DFT results

Within rev-vdW-DF2, the RuH(PF2)(PF3)/Ru(0001) adsorption system is found to have a shortest Ru(adsorbate)–Ru(surface) bond length of 2.40 Å, a minimum bond length from adsorbed-species phosphorus to surface ruthenium of 2.29 Å, a minimum bond length from adsorbed-species hydrogen to surface ruthenium of 1.78 Å, a maximum Ru-P bond length within the adsorbate of 2.29 Å, a maximum F-P bond length within the adsorbate of 1.61 Å and a Ru–H bond distance in the adsorbate of 1.84 Å.